DFT results

HISS run on Sc3CuAl2 in P4/mmm, no. 123, (1 0 1) face, t_film = 9.2 Å finished: vacuum work function = 3.70 eV
PBEsol run on NbVMo2B4 in Amm2, no. 38, (0 1 0) face, t_film = 6.3 Å finished: vacuum work function = 4.34 eV
HSE06 run on AgCu2Zn3 in P4/mmm, no. 123, (1 1 0) face, t_film = 4.0 Å finished: vacuum work function = 4.18 eV
vdW-DF-cx run on ScMoO2 in R-3m, (11-20) surface, 4.5 Å film (remark: doubtful: a missing or small moment may come from starting with too little spin, or none) finished: vacuum work function = 2.64 eV
r2SCAN run on zirconium monogermanide in Cmcm, no. 63, (0 1 0) face, t_film = 10.1 Å finished: vacuum work function = 3.39 eV
PBEsol run on MnP-type vanadium monosulfide, (1 1 0) face, t_film = 4.1 Å finished: vacuum work function = 4.35 eV
PBEsol run on NbMo2Se4Te2, neutral Mo-site vacancy (V_Mo) (next to 6 Se) in a sheet, 27 atoms per supercell finished: vacuum work function = 4.86 eV
TM run on Pd2AsTe, (11-20) film, about 8 Å thick, with S for the outermost Te finished: vacuum work function = 5.02 eV